Simulation summary

HSE06 on r2SCAN+rVV10 geometries predicts that Ti-doped tetragonal Hf0.75Zr0.25O2 (P42/nmc) with 3.12% of the cation sites substituted (stress-free, Hf23Zr8TiO64 SQS supercell, one configuration) (remark: not checked against measurements) has a top of the occupied states relative to that of the polar Pca2_1 phase, anion-aligned of -0.16 eV and a CBM position referenced to the CBM of the polar Pca21 phase, using anion alignment of 0.40 eV.

r2SCAN+rVV10 predicts that the band of the antisymmetric C-H stretch of CH3 bonded to Si (6 modes per cell) at the reacting site after the step SiMe3(NMe2) → SiMe3* + NMe2* on clean GaAs(110) (A_cell = 1.4 nm²) (remark: the product may have lower forms) has a mean length of the bonds involved in the stretch of 1.094 Å and an interatomic force constant along the bond axis, from the Cartesian Hessian of 30.0 eV/Å².

r2SCAN+rVV10 on r2SCAN geometries predicts that interstitial Sn in amorphous LaAlO3 (total charge +2, EF halfway between the band edges, sample mean over cells with the metal at each cell's lowest-energy site) (remark: not checked against measurements; a learned potential made the glass) has a formation energy in the Sn-rich limit (bulk Sn reference) of 0.50 eV and a solution energy with a gas-phase Sn atom as reference of -2.88 eV.

r2SCAN predicts that an O atom (bonded to 1 In and 2 Ga; 2.75 Å from the defect) at an O vacancy holding one H (charge -1; as H on metal; the missing O was bonded to 2 In, 1 Ga and 1 Zn; nearest metals In at 1.7 Å, Zn at 2.2 Å, Ga at 2.3 Å, In at 3.1 Å and Ga at 3.4 Å) in amorphous multicomponent oxide with In, Ga and Zn cations in a mole ratio of 2:3:1 (remark: such values missed their lab check; a learned potential made the glass; it may ionize in a larger cell; metals trap two of the electrons, and in HSE06 such forms are almost never as stable as charge +1) has a ¹⁷O C_Q of 5.14 MHz and a quadrupole asymmetry parameter η of 0.39.

r2SCAN gives diffusion of interstitial lithium in W [Pm-3n, no. 223] (remark: not checked against measurements) a solution energy at the highest saddle point, relative to bulk Li of 5.68 eV.

r2SCAN predicts that C on O's site next to Mo on In's site in bixbyite In2O3 [Ia-3] (charge +1, on the In site with 6 O at 2.13 to 2.23 Å) (remark: such values missed their lab check) has a mean initial-state O 1s binding energy shift of 2 atoms at 3.6 Å from the defect centre, relative to the pristine crystal of 0.29 eV, a mean initial-state O 1s binding energy shift of 2 atoms at 3.7 Å from the defect centre, relative to the pristine crystal of 0.31 eV, an initial-state O 1s core-level binding energy shift relative to the pristine crystal for an atom 3.8 Å from the defect center of 0.19 eV and an initial-state O 1s core-level binding energy shift relative to the pristine crystal for an atom 4.8 Å from the defect center of 0.46 eV.

r2SCAN+rVV10 predicts that the reaction Hf* + 4 Cl* + 4 iPrOH(g) → Hf vacancy + Hf(OiPr)4(g) + 4 HCl(g) at a top Hf atom (originally bonded to 4 O and 3 Cl) on Cl-covered monoclinic HfO2(-111), 9.2 Cl atoms/nm² (A = 1.31 nm² per surface cell) (remark: this method missed its lab check on which materials etch; includes the strain of a crowded layer; may include a rearrangement of the surface) has an overall reaction energy per atom removed of 2.52 eV.

LAK ΔSCF on r2SCAN geometries predicts that an In atom (with a share of the trapped electrons; neighbours O at 2.07, 2.24, 2.24 and 2.61 Å; nearest metal Zn at 2.80 Å; 2.66 Å from the defect) at interstitial H (charge -1; as a hydroxyl; nearest metals Zn at 2.5 Å, In at 2.7 Å, Zn at 2.7 Å, Zn at 2.8 Å and In at 3.1 Å) in amorphous In-Ga-Zn oxide (In:Ga:Zn = 2:1:3) (remark: not checked against measurements; a learned potential made the glass; metals trap two of the electrons, and in HSE06 such forms are almost never as stable as charge +1; includes a lasting rearrangement of the glass; without the cell's charged background, about 0.2 eV higher per unit of positive charge) has an In 3d core-level shift (CLS) from the mean In binding energy in the pristine film of -0.04 eV.

rev-vdW-DF2 predicts that N2H4* → NH2NH* + H* on Ru(0001) precovered with 1.3 cod nm⁻² (1.59 nm² cell, cod: 1,5-cyclooctadiene) (remark: this method missed its lab check on clean surfaces' barriers; any barrier to entering the layer is left out) has an apparent activation barrier, referenced to the gas-phase reactant of -0.53 eV.

optB88-vdW//rev-vdW-DF2 gives the dissociation of adsorbed Al(CH3)3 into adsorbed Al(CH3)2 and CH3 on the Al/Ni-terminated NiAl(110) surface bearing 3.2 CH2CHCH2 per nm² (lateral cell area: 0.94 nm²) (remark: this method puts whole depositions too far uphill) a reaction energy at infinite separation of the adsorbed species of -0.16 eV.

r2SCAN+rVV10 predicts that (Zn, Ti) co-doped layered hexagonal AlN with 16.7% Zn and 16.7% Ti on the cation sites, layers held flat (pinned to the wurtzite polymorph's (0001) surface mesh, biaxial in-plane strain of -3%, cation disorder from a single Al32Zn8Ti8N48 SQS) has a volume per cation site of 19.40 Å3, a c/a axial ratio of 1.551 and an average in-plane normal stress, (σ1 + σ2)/2, tension positive of -47.9 GPa.

rev-vdW-DF2 on r2SCAN+rVV10 geometries predicts that one Ar atom in HfAl2O5 in the amorphous state (at one cell's bottleneck, in a ring of 4 Al, 2 Hf and 6 O atoms, centred 1.37 Å from the nearest atom of the undisturbed glass, closest contact Ar to Al 2.30 Å) (remark: not checked against measurements; a learned potential made the glass; bonds of the glass change; the top is approximate, as no saddle converged) has an energy barrier for permeation from the gas phase to the highest saddle point on the most favourable path through the glass of 5.42 eV and an activation energy for diffusion, from the most stable site to the top of the easiest path through the glass of 3.78 eV.

LDA on r2SCAN+rVV10 geometries gives (111)-oriented polar orthorhombic ZrO2 (space group Pca2_1) between short-circuited (0001)-oriented ruthenium electrodes (6 cation planes thick, hcp Ru strained to fit the film, abrupt single-domain model, polarization counted from cubic fluorite, with 1/2 O added and 1/2 H added for each outermost cation at its top interface, at the bottom electrode) (remark: the same calculation in r2SCAN+rVV10 missed its lab check; includes any change in the interface's bonding) a switching-induced shift of the electron injection barrier (P away from minus toward the electrode) of -0.18 eV.

r2SCAN gives a Ga atom (bonded to 4 O at 1.86 to 1.99 Å) in amorphous In-Ga-Zn oxide (In:Ga:Zn = 3:1:1) (defect-free, quenched sample 8) (remark: such values missed their lab check; a learned potential made the glass) a ⁷¹Ga quadrupolar coupling constant C_Q of 13.8 MHz and a quadrupole asymmetry parameter η of 0.61.

rev-vdW-DF2 predicts that the band of the bend of CH bonded to two C and Ir (mixed with the C-C stretch of CH bonded to two C and Ir; the highest in wavenumber of 5 such; 2 modes per cell) at the reacting site after the step RuCp2 → Ru(C5H5)* + C5H5* on adsorbate-free Ir(111) (A_cell = 1.0 nm²) (remark: not checked against measurements; the product may have lower forms) has an infrared intensity per cell for polarization perpendicular to the surface of 0.1 km/mol.

ωB97X-D3(BJ) predicts that gas-phase Al(CH3CH(CH3)O)(CH3)2 + HBr → Al(CH3)2Br + CH3CH(CH3)OH has a reacting Al-O bond length in reactant 1 of 1.70 Å, a Mayer bond order (MBO) of the reactive Al–O bond in the first reactant of 1.14, an Al Hirshfeld charge (first reactant) of 0.61 e, a length of the reacting H–Br bond in the second reactant of 1.42 Å and a Mayer's bond order for the reacting hydrogen-bromine bond in the second-listed reactant of 0.99.